Computed values

Task: estimate the PET-OMat-S (machine-learned potential) result for orthorhombic TiCoNi2Si2 (Pmc21) (remark: without LO-TO splitting).
Answer: top optical phonon 454 cm⁻¹

Q: What does GGA-PBE give for a film, in (10-10) orientation, of zirconium nitride (~8 Å thick, outermost Zr replaced by Hf)?
A: The work function is 3.7 eV.

Q: What does GGA-PBE give for a film, in (100) orientation, of indium antimonide (~8 Å thick, outermost Sb replaced by Bi)?
A: The density of states within about 0.2 eV of the Fermi level is 0.512 states/eV per atom.

Task: estimate the PET-MAD-S 1.6 (machine-learned potential) result for the (100) surface of NbAs2 (C2/m) (12.2 Å film).
Answer: surface energy 1.5 J/m²

Q: What does GGA-PBEsol give for orthorhombic Ag5NiSn2 (Pmm2)?
A: The density of states within about 0.4 eV of the Fermi level is 0.373 states/eV per atom.

Task: estimate the LDA result for a two-dimensional (2D) nanosheet of ordered As2S1.5Se1.5 (remark: doubtful: it includes the strain energy of another functional's geometry).
Answer: energy of formation -0.1 eV per atom

Q: What does GGA-PBEsol give for monoclinic YSc4AlIn2N8 (Pm)?
A: The volume is 12 Å³ per atom.

Task: estimate the optB88-vdW result for a two-dimensional (2D) nanosheet of rhombohedral GST124 (R3m) (1L).
Answer: cleavage energy 0.4 J/m²

Task: estimate the GGA-PBEsol result for the (11-20) surface plane of trigonal AuCuSnBi (P3m1) (slab thickness = 6.7 Å).
Answer: work function 4.5 eV

Task: estimate the GGA-PBEsol result for a W_{Ta} center in orthorhombic ordered Nb0.5Ta0.5Si (Pmm2) (substitution level 1/8).
Answer: substitution energy 0.6 eV

Task: estimate the PBE+D3(BJ) result for monoclinic ordered W0.25Mo0.75S2 (Pm).
Answer: volume 18 Å³ per atom

Task: estimate the PBE0 result for trigonal WMoSSe3 (P3m1).
Answer: calculated widest gap near the Fermi level 1.915 eV and calculated gap between filled and empty levels 1.915 eV